{"formula": "(NH4)6Tl3Mg8RuF27", "sg": "P1", "xc": "HSE06 hybrid DFT", "E_form [eV atom⁻¹]": -1.98}
{"formula": "KCuIn2Se4", "sg": "I-42m", "xc": "r2SCAN+rVV10", "E_form [eV atom⁻¹]": -0.66}
{"formula": "La7C36O6", "sg": "P-31m", "xc": "r2SCAN+rVV10", "E_form [eV atom⁻¹]": -0.80}
{"formula": "RbBa2BiO", "sg": "P4/mmm", "xc": "r2SCAN+rVV10", "E_form [eV atom⁻¹]": -1.65}
{"formula": "Ag13Te", "sg": "P3", "xc": "r2SCAN+rVV10", "E_form [eV atom⁻¹]": 0.01}
{"formula": "NaBeAlTe3", "sg": "Cc", "xc": "r2SCAN+rVV10", "E_form [eV atom⁻¹]": -0.64}
{"formula": "HfZrCN", "sg": "P4/mmm", "xc": "r2SCAN meta-GGA", "E_form [eV atom⁻¹]": -1.56}
{"formula": "Co2Ir", "sg": "P-3m1", "xc": "r2SCAN meta-GGA", "E_form [eV atom⁻¹]": 0.09}